crystal & space group & system & measured & theory & remark & result \\
\hline
Zn$_{2}$TeSe & P3m1 & F dopant on a Se site, optimal growth conditions for forming the defect & - & r2SCAN+rVV10 with HSE06 band edges & - & formation energy with the Fermi level at midgap 1.41 eV \\
Ag$_{2}$GeSeS$_{2}$(100) slab & Cmc2$_{1}$ & Ag-terminated, with S beneath, from the bulk band edges & - & DFT (r2SCAN) & - & ionization energy 5.61 eV \\
Sr$_{2}$Cu$_{2}$ZrSe$_{5}$(20$\bar{1}$) slab & C2/m & terminated by a half layer of ZrSe$_{2}$, with Cu beneath & - & DFT (r2SCAN) & - & outward shift δz of outer Zr atoms with respect to mid-slab -0.63 angstrom \\
Ag$_{2}$Sn$_{3}$Se$_{4}$(110) slab & C2/m & Sn-terminated, with AgSe beneath & - & r2SCAN+rVV10 & - & outward shift δz of outer Sn atoms with respect to mid-slab -0.50 angstrom \\
K$_{2}$SrP$_{4}$O$_{12}$ & I$\bar{4}$ & H interstitial defect & - & DD-RSH-CAM & - & E(1+/1−) - E$_{VBM}$ 6.61 eV; E$_{CBM}$ - E(1+/1−) 4.10 eV \\
SmRu2B2 & Fddd & (001) surface, ending in Ru over SmB2 & - & DFT (r2SCAN) & - & vacuum work function 3.50 eV \\
Ba$_{5}$In$_{2}$Bi(001) slab & I4/mcm & Bi-terminated, with 2 Ba beneath and, on the other side, terminated by 2 Ba, with BaIn$_{2}$ beneath & - & DFT (r2SCAN) & - & average surface energy 0.40 J m-2; isotropic part of the mean tensile surface stress 0.0 N/m \\
IGZO & P2/m & N–W defect pair (N$_{O}$–W$_{In}$), ordered arrangement of the alloy atoms & - & hybrid DFT (HSE06) & N_O–W_In(+7) has rearranged away from the named sites; N_O–W_In(+7) may not be converged; N_O–W_In(+5) is lower with its parts further apart; the host may rearrange around N_O–W_In(+5); N_O–W_In(+5) may not be converged & E(7+/5+) - E$_{VBM}$ 0.37 eV; E$_{CBM}$ - E(7+/5+) 2.61 eV \\
BiIrSe & P213 & Br on Se's site & - & r2SCAN with HSE06 band edges & further charges may be stable & E(1+/0) - E$_{VBM}$ 1.17 eV; E$_{CBM}$ - E(1+/0) 0.01 eV \\
Pt2Si & I4/mmm & (001) surface, ending in half a plane of Si over 2 Pt & Pt2Si (I4/mmm): work function = 5.6 eV (approximate mid-value of reported values) & DFT (r2SCAN) & - & vacuum work function 5.07 eV \\
C$_{19}$H$_{13}$BrO$_{3}$S & P$\bar{1}$ & N dopant on an O site, 2i site, fractional coordinates 0.28, 0.72, 0.01, in equilibrium with the competing phases the host would decompose into & - & r2SCAN+rVV10 with HSE06 band edges & - & formation energy with the Fermi level at midgap 1.49 eV \\
Gd1.75Bi0.25Sn2O7 & Fd-3m & random alloy & - & DFT (r2SCAN) & - & mean nearest-neighbour Gd–O distance 2.47 angstrom; mean nearest-neighbour Bi–O distance 2.52 angstrom \\
BaAgSF & P4/nmm & F vacancy & - & hybrid DFT (HSE06) & - & E(1+/0) - E$_{VBM}$ 2.50 eV; E$_{CBM}$ - E(1+/0) 0.02 eV \\
La$_{4}$Si$_{2}$O$_{7}$S$_{3}$ & I4$_{1}$/amd & neutral La vacancy, Wyckoff site 16h, x = 0, y = 0.01, z = 0.34, lanthanum-rich growth & - & DFT (r2SCAN) & - & unrelaxed E$_{form}$ 12.03 eV; change in net magnetic moment 1 μB \\
ThRhSi$_{3}$(101) slab & I4mm & Th-terminated, with Si beneath and, on the other side, Si-terminated, with Si and Rh beneath & - & DFT (r2SCAN) & - & average surface energy 1.60 J m-2; isotropic part of the mean tensile surface stress 1.1 N/m \\
Tl3SbS3 & R3m & F on S's site, in the growth that favours it most & - & r2SCAN+rVV10 with HSE06 band edges & - & formation energy with the Fermi level at midgap 0.37 eV \\
α-aluminum trifluoride & - & Be dopant on an Al site & - & r2SCAN with HSE06 band edges & further charges may be stable & full width at half maximum of the emission band at 300 K for electron capture at charge 0 0.94 eV \\
Cd$_{2}$Si$_{2}$AsP$_{3}$ & C2 & Ce dopant on a Cd site & - & r2SCAN with HSE06 band edges & - & number of unpaired electrons in the +1 charge state 1; number of unpaired electrons in the 0 charge state 2 \\
cristobalite-type boron arsenate & I$\bar{4}$ & B self-interstitial & - & r2SCAN with HSE06 band edges & - & number of unpaired electrons in the +3 charge state 0.00; number of unpaired electrons in the +2 charge state 1 \\
In2Sn2S3 & C2/c & (221) surface, ending in half a plane of In4Sn4S2 over S & - & r2SCAN+rVV10 & - & direction-averaged surface stress (tensile positive) -0.2 N/m \\
δ′-Ti2N & I41/amd & (110) surface, ending in Ti2N over Ti2N & - & DFT (r2SCAN) & - & direction-averaged surface stress (tensile positive) 1.3 N/m \\
GeAs$_{2}$O$_{4}$ & P2$_{1}$/c & O self-interstitial & - & hybrid DFT (HSE06) & further charges may be stable & E(0/2−) - E$_{VBM}$ 2.07 eV; E$_{CBM}$ - E(0/2−) 1.91 eV \\
Mg$_{2}$GeSiN$_{4}$ & Pmn2$_{1}$ & C dopant on a N site, Wyck. 4b, frac. coords. 0.24 0.81 0.09 & - & r2SCAN with HSE06 band edges & further charges may be stable & number of unpaired electrons in the 0 charge state 1; number of unpaired electrons in the -1 charge state 0.00 \\
LiBa$_{2}$ReN$_{4}$ & P2$_{1}$/m & Mn dopant on a Li site & - & r2SCAN with HSE06 band edges & further charges may be stable & full width at half maximum of the emission band at 300 K for electron capture at charge +2 0.53 eV \\